Cd4HgS2Se3 [Cm] | PBEsol | formation energy from the elements -0.50 eV atom⁻¹
SrBi$_2$ZrO$_6$ [R3] | SevenNet-l3i5 (machine-learned potential) | formation energy from the elements -2.18 eV atom⁻¹
SnTaNbO6 [Cm] | HSE06 | formation energy from the elements -2.45 eV atom⁻¹
PdGeBi [C2/m] | PBEsol | formation energy from the elements -0.24 eV atom⁻¹
Ti$_5$In$_2$Sb [I4/mmm] | PBEsol | formation energy from the elements -0.34 eV atom⁻¹
ordered Hf$_{0.8}$Zr$_{0.2}$Se$_2$ [C2/m], 2D sheet, 1 layer thick | rev-vdW-DF2 | formation energy from the elements -1.27 eV atom⁻¹
HfZr$_3$Ir$_4$Ni$_4$ [Cm] | HSE06 | formation energy from the elements -0.69 eV atom⁻¹
NbPd$_2$Al$_3$ [P4/mmm] | WC (remark: doubtful: it includes the strain energy of another functional's geometry) | formation energy from the elements -0.69 eV atom⁻¹
TiAuAl [P6$_3$/mmc] | r2SCAN+D3(BJ)+SOC (remark: doubtful: it includes the strain energy of another functional's geometry) | formation energy from the elements -0.58 eV atom⁻¹
Co$_2$Pt$_2$NiAl$_5$ [Amm2] | PBEsol | formation energy from the elements -0.72 eV atom⁻¹
SrMgPdSi$_2$ [I-4m2] | r²SCAN | formation energy from the elements -0.58 eV atom⁻¹
Ru$_4$CoNi$_3$Al$_8$ [I4/mmm] | AM05 (remark: doubtful: it includes the strain energy of another functional's geometry) | formation energy from the elements -0.72 eV atom⁻¹
Zr$_3$Se$_4$ [C2/m] | r²SCAN | formation energy from the elements -1.53 eV atom⁻¹
CuAg$_3$Zn$_2$Si$_2$S$_8$ [C2] | HSE06 | formation energy from the elements -0.64 eV atom⁻¹
Pb$_5$SnS$_3$Se$_3$ [P3m1] | PBEsol | formation energy from the elements -0.53 eV atom⁻¹
AuAg$_6$In$_2$ [C2/m] | PBEsol | formation energy from the elements -0.09 eV atom⁻¹